bare Ru(0001), MoO2Cl2 adsorbed on a full inhibitor layer of trimethoxy(propyl)silane (bound by Si(nPr)(OMe)3 → SiC6H15O3* + ½ H2; 1.9 per nm²), less one molecule per cell,, 1.57 nm² cell, gas at 10 Pa by transition-state theory on optB88-vdW//r2SCAN+rVV10 (remark: not checked against measurements; with estimated vibrations) => log10 of the equilibrium site occupancy (fraction of sites) by the intact molecule at 400 °C, neglecting reactions 0.0
amorphous Ta2O5 with 4.7 OH per nm², tetrakis(ethylmethylamido)hafnium adsorbed, 1.27 nm² cell, gas at 10 Pa by transition-state theory on r2SCAN+rVV10 (remark: not checked against measurements; crowded by its periodic images; one patch of a glass that a learned potential made; the slab has a lower form) => log10 of the equilibrium site occupancy (fraction of sites) by the intact molecule at 250 °C, neglecting reactions -0.1